At the DFT-LDA level, the (010) surface of NiAgCu2Al6 (Cm) (8.2 Å film) shows a workfunction of 4.60 eV. At the HSE12 level, the (010) surface of CsVSSe2 (P-1) (slab thickness = 13.1 Å) (remark: doubtful: this k-mesh is coarse for a metal) shows an electron affinity χ of 2.42 eV. According to rev-vdW-DF2, the calcium tin selenide CaSn4Se5 (Immm) has a computed electronic gap between occupied and empty levels of 0.105 eV. At the r2SCAN+D3(BJ) level, the (001) surface of Sr2OPo (P4/nmm) (9.5 Å film) (remark: doubtful: it includes the strain energy of another functional's geometry) shows a surface energy of 0.37 J/m2. According to HSE, a neutral H interstitial in Zr4NbN5 (R-3m) (30-atom cell, from the pure elements) (remark: doubtful: it includes the strain energy of another functional's geometry) has an E_f of 1.35 eV. According to AM05, the (10-11) surface of titanium gold carbide Ti2Au2C (R-3m) (slab thickness = 5.2 Å) has a DOS near EF (about ±0.2 eV) of 0.467 states/eV per atom. At the PBEsol+DMFT level, a neutral missing selenium atom (Va_Se) (site 3 of 3) in W3VS5Se3 (P3m1) (calculated in a cell of 36 atoms) shows a long-time d-shell moment in the paramagnet (maximum over sites) of 0.520 μB and a highest instantaneous on-site magnetic moment of the d electrons of 1.842 μB. According to DFT-LDA, ordered SrPd2In0.5Ga0.5 (C2/c) (remark: doubtful: it includes the strain energy of another functional's geometry) has a mixing energy relative to SrPd2In and SrPd2Ga in the Pmmn structure of 1.311 meV atom⁻¹.